First-principles data

[r²SCAN] YMgIr [P-62m]: 4d orbital population per Y atom (occupied states) = 2.1, centre of gravity of the occupied Y 4d states with respect to the Fermi energy = -2.62 eV, 5d orbital population per Ir atom (occupied states) = 8.5, centre of gravity of the occupied Ir 5d states with respect to the Fermi energy = -2.43 eV
[r²SCAN] CeNi3In6 intermetallic [Pmmn]: 5d orbital population per Ce atom (occupied states) = 2.2, centre of gravity of the occupied Ce 5d states with respect to the Fermi energy = -2.34 eV, 4f orbital population per Ce atom (occupied states) = 1.2, centre of gravity of the occupied Ce 4f states with respect to the Fermi energy = -0.43 eV, 3d orbital population per Ni atom (occupied states) = 8.9, centre of gravity of the occupied Ni 3d states with respect to the Fermi energy = -1.71 eV
[r2SCAN+rVV10] Ba2Ge2Bi [Cmmm]: 5p orbital population per Ba atom (occupied states) = 6.0, centre of gravity of the occupied Ba 5p states with respect to the Fermi energy = -13.75 eV, 4s orbital population per Ge atom (occupied states) = 1.6, centre of gravity of the occupied Ge 4s states with respect to the Fermi energy = -8.18 eV, 4p orbital population per Ge atom (occupied states) = 3.2, 6s orbital population per Bi atom (occupied states) = 1.8
[r²SCAN] lanthanum palladium phosphide La7Pd17P12 [C2/m]: 5d orbital population per La atom (occupied states) = 2.1, centre of gravity of the occupied La 5d states with respect to the Fermi energy = -3.04 eV, 4f orbital population per La atom (occupied states) = 0.2, centre of gravity of the occupied La 4f states with respect to the Fermi energy = -2.28 eV, 4d orbital population per Pd atom (occupied states) = 9.2, centre of gravity of the occupied Pd 4d states with respect to the Fermi energy = -3.56 eV
[r²SCAN] zirconium manganese phosphide ZrMn4P2 [P42/mnm]: 4d orbital population per Zr atom (occupied states) = 3.3, centre of gravity of the occupied Zr 4d states with respect to the Fermi energy = -2.96 eV, 3d orbital population per Mn atom (occupied states) = 5.8, centre of gravity of the occupied Mn 3d states with respect to the Fermi energy = -2.64 eV, 3p orbital population per P atom (occupied states) = 3.9, centre of gravity of the occupied P 3p states with respect to the Fermi energy = -5.27 eV
[r²SCAN] barium titanium tantalum oxide Ba7Ti2Ta4O21 [R-3m]: 5p orbital population per Ba atom (occupied states) = 5.9, centre of gravity of the occupied Ba 5p states with respect to the top of the valence band = -10.20 eV, 3d orbital population per Ti atom (occupied states) = 2.0, centre of gravity of the occupied Ti 3d states with respect to the top of the valence band = -2.85 eV, 5d orbital population per Ta atom (occupied states) = 2.5, centre of gravity of the occupied Ta 5d states with respect to the top of the valence band = -3.20 eV
[r2SCAN+rVV10] SrIn3Bi2 intermetallic [C2/m]: 5s orbital population per In atom (occupied states) = 1.4, centre of gravity of the occupied In 5s states with respect to the Fermi energy = -4.99 eV, 5p orbital population per In atom (occupied states) = 1.8, 6s orbital population per Bi atom (occupied states) = 1.7, centre of gravity of the occupied Bi 6s states with respect to the Fermi energy = -10.92 eV, 6p orbital population per Bi atom (occupied states) = 3.6
[r²SCAN] lithium hafnium ruthenium oxide Li4HfRuO6 [C2]: 5d orbital population per Hf atom (occupied states) = 1.8, centre of gravity of the occupied Hf 5d states with respect to the top of the valence band = -5.19 eV, 4d orbital population per Ru atom (occupied states) = 5.9, centre of gravity of the occupied Ru 4d states with respect to the top of the valence band = -4.10 eV, 2p orbital population per O atom (occupied states) = 5.1, centre of gravity of the occupied O 2p states with respect to the top of the valence band = -4.16 eV
[r²SCAN] NbIr3 intermetallic [P63/mmc]: 4d orbital population per Nb atom (occupied states) = 4.2, centre of gravity of the occupied Nb 4d states with respect to the Fermi energy = -3.45 eV, 5d orbital population per Ir atom (occupied states) = 7.8, centre of gravity of the occupied Ir 5d states with respect to the Fermi energy = -3.63 eV
[r2SCAN+rVV10] rubidium ytterbium iron selenide RbYbFeSe3 [Cmcm]: 4p orbital population per Rb atom (occupied states) = 6.0, centre of gravity of the occupied Rb 4p states with respect to the top of the valence band = -11.46 eV, 5d orbital population per Yb atom (occupied states) = 1.9, 4f orbital population per Yb atom (occupied states) = 13.6, centre of gravity of the occupied Yb 4f states with respect to the top of the valence band = -0.53 eV, 3d orbital population per Fe atom (occupied states) = 6.3
[r²SCAN] Ti6SiAs2 [P-62m]: 4p orbital population per As atom (occupied states) = 3.9, centre of gravity of the occupied As 4p states with respect to the Fermi energy = -4.33 eV
[r²SCAN] Sc2SiSe [R-3m]: 3d orbital population per Sc atom (occupied states) = 1.8, centre of gravity of the occupied Sc 3d states with respect to the Fermi energy = -2.31 eV, 3p orbital population per Si atom (occupied states) = 3.4, centre of gravity of the occupied Si 3p states with respect to the Fermi energy = -1.65 eV, 4p orbital population per Se atom (occupied states) = 4.8, centre of gravity of the occupied Se 4p states with respect to the Fermi energy = -4.14 eV
[r2SCAN+U+rVV10] NiFe2I6Br2 [P-3]: 3d orbital population per Ni atom (occupied states) = 8.5, centre of gravity of the occupied Ni 3d states with respect to the top of the valence band = -3.88 eV, 3d orbital population per Fe atom (occupied states) = 6.0, centre of gravity of the occupied Fe 3d states with respect to the top of the valence band = -5.66 eV, 5p orbital population per I atom (occupied states) = 5.4, centre of gravity of the occupied I 5p states with respect to the top of the valence band = -1.83 eV
[r²SCAN] strontium gold zinc silicide Sr2Au4ZnSi3 [P-4m2]: 5d orbital population per Au atom (occupied states) = 9.6, centre of gravity of the occupied Au 5d states with respect to the Fermi energy = -5.41 eV, 3d orbital population per Zn atom (occupied states) = 10, centre of gravity of the occupied Zn 3d states with respect to the Fermi energy = -7.74 eV, 3p orbital population per Si atom (occupied states) = 3.4, centre of gravity of the occupied Si 3p states with respect to the Fermi energy = -3.31 eV
[r²SCAN] MoPt2GeSi2 [Pmc21]: 4p orbital population per Ge atom (occupied states) = 2.6, centre of gravity of the occupied Ge 4p states with respect to the Fermi energy = -4.38 eV, 3p orbital population per Si atom (occupied states) = 2.7, centre of gravity of the occupied Si 3p states with respect to the Fermi energy = -4.65 eV
[r²SCAN] strontium technetium manganese phosphide SrTcMnP2 [I-4m2]: 4d orbital population per Tc atom (occupied states) = 6.4, centre of gravity of the occupied Tc 4d states with respect to the Fermi energy = -2.84 eV, 3d orbital population per Mn atom (occupied states) = 5.8, centre of gravity of the occupied Mn 3d states with respect to the Fermi energy = -3.01 eV, 3p orbital population per P atom (occupied states) = 4.0, centre of gravity of the occupied P 3p states with respect to the Fermi energy = -4.21 eV
[r²SCAN] Ti2SbN [P63/mmc]: 2p orbital population per N atom (occupied states) = 4.2, centre of gravity of the occupied N 2p states with respect to the Fermi energy = -5.36 eV
[r²SCAN] lanthanum indium germanide La3InGe2 [Immm]: 5p orbital population per In atom (occupied states) = 1.8, centre of gravity of the occupied In 5p states with respect to the Fermi energy = -1.86 eV, 4s orbital population per Ge atom (occupied states) = 1.4, centre of gravity of the occupied Ge 4s states with respect to the Fermi energy = -7.88 eV, 4p orbital population per Ge atom (occupied states) = 2.9, centre of gravity of the occupied Ge 4p states with respect to the Fermi energy = -1.59 eV
[r2SCAN+rVV10] C10H8N4S [P3221]: 3p orbital population per S atom (occupied states) = 3.7, centre of gravity of the occupied S 3p states with respect to the top of the valence band = -3.35 eV
[r2SCAN+rVV10] potassium barium oxide K2Ba2O3 [C2/m]: 3p orbital population per K atom (occupied states) = 6.0, centre of gravity of the occupied K 3p states with respect to the top of the valence band = -13.29 eV, 5p orbital population per Ba atom (occupied states) = 5.9, centre of gravity of the occupied Ba 5p states with respect to the top of the valence band = -11.04 eV, 2p orbital population per O atom (occupied states) = 5.4, centre of gravity of the occupied O 2p states with respect to the top of the valence band = -0.83 eV
[r2SCAN+U] Na4CoTeO6 [P2/c]: 3d orbital population per Co atom (occupied states) = 7.2, centre of gravity of the occupied Co 3d states with respect to the top of the valence band = -2.33 eV, 5s orbital population per Te atom (occupied states) = 0.7, centre of gravity of the occupied Te 5s states with respect to the top of the valence band = -9.36 eV, 5p orbital population per Te atom (occupied states) = 1.3, centre of gravity of the occupied Te 5p states with respect to the top of the valence band = -5.38 eV
[r²SCAN] zirconium vanadium selenide Zr3VSe6 [R-3]: 4d orbital population per Zr atom (occupied states) = 2.9, 3d orbital population per V atom (occupied states) = 3.8, centre of gravity of the occupied V 3d states with respect to the Fermi energy = -1.94 eV, 4p orbital population per Se atom (occupied states) = 4.6, centre of gravity of the occupied Se 4p states with respect to the Fermi energy = -3.90 eV
[r2SCAN+rVV10] Na2SnGeSe4 [Pmn21]: 4p orbital population per Se atom (occupied states) = 4.7, centre of gravity of the occupied Se 4p states with respect to the top of the valence band = -2.02 eV
[r²SCAN] Y3Ni6Ga2 intermetallic [Im-3m]: 4d orbital population per Y atom (occupied states) = 2.2, centre of gravity of the occupied Y 4d states with respect to the Fermi energy = -2.41 eV, 3d orbital population per Ni atom (occupied states) = 8.9, centre of gravity of the occupied Ni 3d states with respect to the Fermi energy = -1.97 eV, 4s orbital population per Ga atom (occupied states) = 1.2, centre of gravity of the occupied Ga 4s states with respect to the Fermi energy = -7.32 eV
[r2SCAN+U] calcium nickel oxide Ca3Ni2O6 [I4/mmm]: 3d orbital population per Ni atom (occupied states) = 8.1, centre of gravity of the occupied Ni 3d states with respect to the Fermi energy = -3.59 eV, 2p orbital population per O atom (occupied states) = 5.2, centre of gravity of the occupied O 2p states with respect to the Fermi energy = -2.50 eV
[r²SCAN] Hf4C2TeS [P-6m2]: 5d orbital population per Hf atom (occupied states) = 3.0, centre of gravity of the occupied Hf 5d states with respect to the Fermi energy = -3.99 eV, 2p orbital population per C atom (occupied states) = 3.4, centre of gravity of the occupied C 2p states with respect to the Fermi energy = -4.02 eV, 5s orbital population per Te atom (occupied states) = 1.6, centre of gravity of the occupied Te 5s states with respect to the Fermi energy = -12.93 eV
[r²SCAN] La12Co7Al intermetallic [R-3]: 5d orbital population per La atom (occupied states) = 2.3, centre of gravity of the occupied La 5d states with respect to the Fermi energy = -1.56 eV, 4f orbital population per La atom (occupied states) = 0.2, centre of gravity of the occupied La 4f states with respect to the Fermi energy = -1.43 eV, 3d orbital population per Co atom (occupied states) = 7.9, centre of gravity of the occupied Co 3d states with respect to the Fermi energy = -1.69 eV
[r²SCAN] ScZnGaSn intermetallic [Pmmm]: 3d orbital population per Sc atom (occupied states) = 2.2, centre of gravity of the occupied Sc 3d states with respect to the Fermi energy = -2.14 eV, 3d orbital population per Zn atom (occupied states) = 10, centre of gravity of the occupied Zn 3d states with respect to the Fermi energy = -7.75 eV, 4s orbital population per Ga atom (occupied states) = 1.3, centre of gravity of the occupied Ga 4s states with respect to the Fermi energy = -6.36 eV
[r²SCAN] CuVTe2 [P21/m]: 3d orbital population per Cu atom (occupied states) = 9.8, centre of gravity of the occupied Cu 3d states with respect to the Fermi energy = -3.01 eV, 3d orbital population per V atom (occupied states) = 3.8, centre of gravity of the occupied V 3d states with respect to the Fermi energy = -1.83 eV, 5s orbital population per Te atom (occupied states) = 1.8, centre of gravity of the occupied Te 5s states with respect to the Fermi energy = -11.79 eV
[r2SCAN+U] BiCoPdO6 [P-31c]: 6s orbital population per Bi atom (occupied states) = 1.2, centre of gravity of the occupied Bi 6s states with respect to the Fermi energy = -9.40 eV, 6p orbital population per Bi atom (occupied states) = 1.1, centre of gravity of the occupied Bi 6p states with respect to the Fermi energy = -4.86 eV, 3d orbital population per Co atom (occupied states) = 7.1, centre of gravity of the occupied Co 3d states with respect to the Fermi energy = -2.39 eV
[r2SCAN+rVV10] Ba6Sb2PN [P21/c]: 5p orbital population per Ba atom (occupied states) = 6.0, centre of gravity of the occupied Ba 5p states with respect to the top of the valence band = -13.38 eV, 5s orbital population per Sb atom (occupied states) = 1.8, centre of gravity of the occupied Sb 5s states with respect to the top of the valence band = -8.05 eV, 5p orbital population per Sb atom (occupied states) = 4.8, centre of gravity of the occupied Sb 5p states with respect to the top of the valence band = -1.25 eV
[r2SCAN+rVV10] Ce(NH3)6(BH4)3 [P21212]: 2p orbital population per N atom (occupied states) = 4.3, centre of gravity of the occupied N 2p states with respect to the top of the valence band = -6.96 eV, 1s orbital population per H atom (occupied states) = 0.7, centre of gravity of the occupied H 1s states with respect to the top of the valence band = -6.70 eV, 5d orbital population per Ce atom (occupied states) = 1.3, centre of gravity of the occupied Ce 5d states with respect to the top of the valence band = -4.86 eV